Computed values

adsorbate-free Cu (111) facet, surface Cu atom (bonded to 9 Cu, and to P of the adsorbate; 0.1 Å above the adsorbate-free surface's top heavy atom) beside intact adsorbed PCl3, coverage = 1.14/nm2
functional: PBEsol ΔSCF on r2SCAN+rVV10 geometries
remark: its lab check passed, but had no case like this; at best metastable, as a reacted form is lower
Cu 2p3/2 binding energy (referenced to the Fermi level, calibrated to one measured line): 933.28 eV
Cu 2p3/2 BE shift from the substrate signal: 0.47 eV